Compound & Space group & Case & Theory & Result \\
\hline
SrNbNO2 & I4cm & +0.5% [110] uniaxial strain & HSE06 & average Poisson strain -0.178 % \\
PtPd3 & Cmmm & - & r2SCAN & unit-cell edge length a 5.527 Å; cell parameter along the b axis 7.848 Å; lattice constant c 2.762 Å; mass density 14.26 g/cc; nearest-neighbor distance averaged over all atoms 2.762 Å \\
InGa6P7 & R3m & +1% isotropic strain within the (0001) plane & r2SCAN+rVV10 & calculated smallest direct gap 1.418 eV \\
YNbO4 & P2/c & - & HSE06 & formation energy -3.3 eV atom⁻¹ \\